DFT results

- Ni2Si [Pnma, orthorhombic], Sn_Si center, rich limits from the elemental reference phases or the onset of spontaneous vacancy formation, neglecting secondary compound phases: RPBE on r2SCAN geometries (remark: not checked against measurements) solution energy of Sn under Ni-rich conditions, relative to bulk Sn 0.14 eV, solution energy of Sn under Si-rich conditions, relative to bulk Sn 1.68 eV
- Al3Nb [I4/mmm, tetragonal], Bi_Nb center: optB86b-vdW on r2SCAN geometries (remark: not checked against measurements) solution energy of Bi relative to bulk Bi and bulk Nb 5.54 eV
- MoC [P-6m2], interstitial V: PBEsol on r2SCAN geometries (remark: not checked against measurements) E_sol(V) vs. bulk V 6.28 eV